ordered Mg₀.₅Zn₀.₅O [#122] by LAK -> calculated energy band gap 2.8 eV [measured: Mg0.5Zn0.5O (alloy): band gap 4.5 eV (film)]